First-principles data

Task: estimate the DFT-r2SCAN result for an O atom (bonded to 2 In and 1 Ga; 3.35 Å from the defect) at an O vacancy holding two H (charge 0; as two H on metals; the missing O was bonded to 1 In and 2 Ga; nearest metals Ga at 1.9 Å, In at 2.4 Å, In at 3.1 Å, Ga at 3.3 Å and Ga at 3.4 Å) in a-InGaO (In:Ga = 1:2) (remark: such values missed their lab check; a learned potential made the glass; includes a lasting rearrangement of the glass).
Answer: quadrupole coupling C_Q of ¹⁷O 4.55 MHz and field-gradient asymmetry η 0.63

Q: What does transition-state theory on RPBE//r2SCAN+rVV10 give for the etch step *OH + *OH → *O + H2O(g) (H2O forming from OH and a neighbouring OH; once the site has reacted with 2 HF) on (001)-oriented tetragonal SrTiO₃ with a clean SrO-terminated surface (surface area of 1.21 nm² per cell) (remark: not checked against measurements; the initial surface may have a lower form; the products lie above the transition state)?
A: The log10 of the rate constant of crossing the barrier in s⁻¹ (25 °C) is 0.8, the log10 of the rate constant of crossing the barrier in s⁻¹ (250 °C) is 6.6 and the log10 of the rate constant of crossing the barrier in s⁻¹ (600 °C) is 9.8.

Q: What does RPBE ΔSCF on r2SCAN+rVV10 geometries give for a C atom (bonded to H and 2 C; C-C 1.38 to 1.48 Å) of intact adsorbed MgCp2 on p(2×2)-O/Ir(111) (0.25 ML, fcc hollow) (surface coverage 0.98 nm⁻²) (remark: its lab check passed, but had no case like this; partly dissociated, with a bond stretched by over 18%)?
A: The core-level C 1s binding energy (from the Fermi level, calibrated to one measured line) is 283.73 eV.

Q: What does DFT-r2SCAN give for w-AlN with 2.08% P on the anion sublattice (no applied stress or strain, Al₄₈PN₄₇ cell, mono-domain) (remark: not checked against measurements)?
A: The piezoelectric constant e33 is 1.46 C/m², the piezoelectric constant e31 is -0.56 C/m², the piezoelectric constant e15 is -0.29 C/m² and the piezoelectric constant e31,f of a clamped film is -0.96 C/m².